Simulation summary

crystal; space group; system; functional; remark; result
ZrCuSiAs-type ZnLaAsO; -; Hg substitutional on Zn (Hg_Zn), substitution level 1/8; SCAN+rVV10; doubtful: it includes the strain energy of another functional's geometry; substitutional energy 0.95 eV
trigonal Mo2WTaC4; P3m1; -; BLYP; -; near-Fermi-level density of states (DOS, window half-width ≈ 0.4 eV) 0.353 states/eV per atom
Cu3NiPt2; -; (001) surface slab, ~11 Å thick, indexed on the ordered crystal's axes, outermost Cu replaced by Co; PBEsol; doubtful; "near-Fermi-level density of states (DOS, window half-width ≈ 0.2 eV) 1.258 states/eV per atom; electron spin polarization in an energy window around EF -50.24 %"
triclinic AlGaIn2O6; P1; neutral vacant O site (Va_O) (next to 1 Al and 2 Ga), 30-atom host supercell, chemical potentials taken from the elemental phases; LDA; doubtful: it includes the strain energy of another functional's geometry; E_f 4.73 eV
tetragonal InBaP; P4/nmm; neutral In-on-Ba antisite defect (In_Ba), 24-atom host supercell, chemical potentials taken from the elemental phases; r2SCAN; -; E_f 3.19 eV
La2Rh2In3; C2/m; (100) surface, 9.4 Å film; HSE06; -; near-Fermi-level density of states (DOS, window half-width ≈ 0.2 eV) 0.579 states/eV per atom
Mn2FePtNi4Pd4; P1; -; PET-OMat-S (machine-learned potential); -; "Voigt–Reuss–Hill shear modulus 75.58 GPa; Hill-averaged Young's modulus 195.5 GPa; maximum phonon frequency at Γ (simulation cell) 260.6 cm-1; mixing energy relative to Mn2FePtNi8 and Mn2FePtPd8 in the Cm structure 40.07 meV/atom; Poisson's ratio (Voigt–Reuss–Hill average) 0.293; longitudinal acoustic velocity (polycrystalline average) 4.949 km s⁻¹"
CsAgCl2; P4/nmm; (100) surface, 12.4 Å film; mBEEF; -; electron affinity (EA) 2.64 eV
rhombohedral MnC2O6; R-3; two-dimensional crystal, 4 ML; r2SCAN+rVV10; -; calculated energy gap 2.35 eV
trigonal Fe3CrSb4(10-10) surface; P-3m1; 6.8-Å-thick slab; HSE06; doubtful; electron work function 4.83 eV
hexagonal GaMnTiC; P6_3mc; -; HSE06; -; "near-Fermi-level density of states (DOS, window half-width ≈ 0.4 eV) 0.394 states/eV per atom; electron spin polarization in an energy window around EF 38.31 %"
monoclinic Al5NbTi4; Cm; Cd substitutional on Al (Cd_Al) (next to 6 Al, 2 Nb and 4 Ti), substitution level 1/15; HSE06; -; substitutional energy 1.02 eV